Calculated properties

1. H loss from Ta(NH)I4* to give TaNI4* and H* on the N-terminated (10-11) facet of epsilon-TaN: optB88-vdW//rev-vdW-DF2 (remark: the same calculation in rev-vdW-DF2 missed its lab check; only an estimate, as no saddle converged; further bonds break past the saddle) activation barrier relative to the adsorbed reactant 0.75 eV
2. gas-phase reaction In(NEt2)3 → In(NHEt)(NEt2)2 + C2H4: transition-state theory on r2SCAN-D4//PBE0-D3(BJ) (remark: not checked against measurements) log10 of the high-pressure-limit unimolecular rate constant k∞ in s⁻¹ at 200 °C -12.6, log10 of the high-pressure-limit unimolecular rate constant k∞ in s⁻¹ at 300 °C -8.0, log10 of the high-pressure-limit unimolecular rate constant k∞ in s⁻¹ at 400 °C -4.8